Simulation summary

crystal & space group & case & theory & remark & result \\
\hline
HfZrSi4C6 & Cm & +2% biaxial strain in the (001) plane, other dimensions held & hybrid DFT (HSE06) & doubtful: two programs disagree under PBEsol & energy relative to the unstrained cell 13.33 meV/atom \\
RbAuF6 & R-3 & +1% biaxial strain in the (0001) plane & DFT-PBEsol & - & energy relative to the unstrained cell -0.265 meV/atom; mean in-plane stress, positive in tension 0.304 GPa \\
Ni3Sn4 & C2/m & -2.4% uniaxial strain along [100] & DFT (r2SCAN) & - & energy relative to the unstrained cell 5.251 meV/atom; uniaxial stress, positive in tension -3.920 GPa \\
Mn3Co5 & Pmm2 & +3% biaxial strain in the (001) plane & DFT-PBEsol & doubtful & energy relative to the unstrained cell 30.10 meV/atom \\
NbAu2 & P6/mmm & +3% biaxial strain in the (0001) plane & revTPSS & - & energy relative to the unstrained cell 39.66 meV/atom; mean in-plane stress, positive in tension 11.99 GPa \\
BaZn2Si2O7 & Cmcm & +3% shear strain between [100] and [001] & rigid-ion Morse (force field) & doubtful: it relaxed to a cell whose proportions differ from the given one's by over 8% & energy relative to the unstrained cell 2.154 meV/atom; shear stress 1.702 GPa \\
Pb4Bi4Se5Te5 & Pm & +2.4% biaxial strain in the (001) plane & r2SCAN+rVV10 & - & energy relative to the unstrained cell 7.789 meV/atom; mean in-plane stress, positive in tension 1.614 GPa \\
SnGe2SiSe8 & P-4 & +1% biaxial strain in the (100) plane, other dimensions held & DFT (r2SCAN) & - & energy relative to the unstrained cell 0.877 meV/atom; mean in-plane stress, positive in tension 0.534 GPa \\
Si4GeSn3 & P3m1 & -0.8% biaxial strain in the (0001) plane & PET-MAD-S 1.6 (machine-learned potential) & - & energy relative to the unstrained cell 1.382 meV/atom; mean in-plane stress, positive in tension -1.093 GPa \\
zirconium(IV) molybdate (ZrMo2O8) & P-3m1 & +1% uniaxial strain along [1-100] & rev-vdW-DF2 & - & energy relative to the unstrained cell 0.318 meV/atom; uniaxial stress, positive in tension 0.665 GPa \\
Zn2TiO4 & P4322 & +1.5% biaxial strain in the (001) plane, other dimensions held & rigid-ion Morse (force field) & - & energy relative to the unstrained cell 5.239 meV/atom; mean in-plane stress, positive in tension 5.038 GPa \\
Ta5Ga3 & I4/mcm & +1.6% biaxial strain in the (110) plane & DFT (r2SCAN) & doubtful & energy relative to the unstrained cell 9.628 meV/atom \\
AgCu & P4/mmm & -0.75% uniaxial strain along [110] & PET-OMat-S (machine-learned potential) & - & energy relative to the unstrained cell 0.148 meV/atom; uniaxial stress, positive in tension -0.417 GPa \\
bcc niobium metal & - & -2% uniaxial strain along [001] & GFN1-xTB (tight binding) & - & energy relative to the unstrained cell 1.653 meV/atom; uniaxial stress, positive in tension -1.719 GPa \\
La2STeH2 & P-3m1 & +3% uniaxial strain along [1-100], other dimensions held & PET-MAD-S 1.6+D3(BJ) (machine-learned potential) & - & energy relative to the unstrained cell 7.405 meV/atom; uniaxial stress, positive in tension 3.766 GPa \\
BaCaAl4Se4Te4 & C222 & +0.75% uniaxial strain along [010] & PET-OMAD-S (machine-learned potential) & - & energy relative to the unstrained cell 0.192 meV/atom; uniaxial stress, positive in tension 0.278 GPa \\
RbLi2BrCl2 & Immm & +0.8% uniaxial strain along [010] & DFT (r2SCAN) & - & energy relative to the unstrained cell 0.108 meV/atom; uniaxial stress, positive in tension 0.178 GPa \\
In2Al5P5Sb2 & R3m & +3% uniaxial strain along [11-20], other dimensions held & DFT (r2SCAN) & - & energy relative to the unstrained cell 8.435 meV/atom; uniaxial stress, positive in tension 3.617 GPa \\
W2S3Se & R3m & -3.6% biaxial strain in the (0001) plane, other dimensions held & r2SCAN+D3(BJ) & - & energy relative to the unstrained cell 48.45 meV/atom; mean in-plane stress, positive in tension -12.51 GPa \\
HgTe & F-43m & -3% biaxial strain in the (110) plane & Stillinger-Weber (force field) & - & energy relative to the unstrained cell 12.14 meV/atom; mean in-plane stress, positive in tension -1.926 GPa \\
Nb4GaC2 & R-3m & +2% uniaxial strain along [11-20], other dimensions held & PET-MAD-S 1.6 (machine-learned potential) & - & energy relative to the unstrained cell 5.431 meV/atom; uniaxial stress, positive in tension 5.975 GPa \\
GaAlSe2 & I4/mcm & +1% biaxial strain in the (001) plane & rSCAN & - & energy relative to the unstrained cell 0.786 meV/atom; mean in-plane stress, positive in tension 0.607 GPa \\
Pb3SnSe3Te & Amm2 & -2% biaxial strain in the (001) plane & DFT (LDA) & - & energy relative to the unstrained cell 8.251 meV/atom; mean in-plane stress, positive in tension -2.292 GPa \\
HfZrTi2Se8 & - & sheet, +0.5% uniaxial strain in its plane, at right angles to a shortest lattice vector & DFT (r2SCAN) & - & energy relative to the unstrained cell 0.169 meV/atom; uniaxial stress, positive in tension 0.355 N/m \\